When ordered Na0.5Li0.5CrF4 (Immm) is calculated with PBEsol (remark: doubtful), the orientationally averaged effective hole mass (harmonic average) is 6.183 mₑ.
We ran LDA on ordered Ge0.5Si0.5O2 (I4_1md) (on the lattice of SnSiO4) and found that its orientationally averaged effective hole mass (harmonic average) is 1.442 mₑ.
We ran PBE on In2Ga5P7 (R3m) (-0.75% biaxial strain in the (0001) plane) and found that its orientationally averaged effective hole mass (harmonic average) is 0.224 mₑ, its E(ε) − E(0) is 1.366 meV/atom and its ⟨σ∥⟩ (tension positive) is -1.215 GPa.
When ordered Al0.25In0.5Ga0.25N (Cm) (+0.75% shear strain between [010] and [100]) is calculated with TPSS, the orientationally averaged effective hole mass (harmonic average) is 0.244 mₑ.
We ran r2SCAN on B3P2As (I-4m2) (-0.5% uniaxial strain along [100]) and found that its orientationally averaged effective hole mass (harmonic average) is 0.250 mₑ, its E(ε) − E(0) is 0.388 meV/atom and its uniaxial stress (tension positive) is -1.898 GPa.
We ran GLLB-SC on Al3B5N8 (Pmm2) (at 2 GPa) (remark: doubtful) and found that its orientationally averaged effective hole mass (harmonic average) is 1.090 mₑ.
When chalcopyrite ZnGeAs2 (-1.5% biaxial strain in the (110) plane, other dimensions held) is calculated with PBEsol, the orientationally averaged effective hole mass (harmonic average) is 0.063 mₑ, the E(ε) − E(0) is 5.579 meV/atom and the ⟨σ∥⟩ (tension positive) is -2.678 GPa. When unstrained ZnGeAs2 (chalcopyrite, I-42d) is measured, the hole mass is 0.4 m_e.
When α-Ga2O3 (R-3c) (-0.75% uniaxial strain along [1-100]) is calculated with LDA (remark: doubtful), the orientationally averaged effective hole mass (harmonic average) is 1.332 mₑ.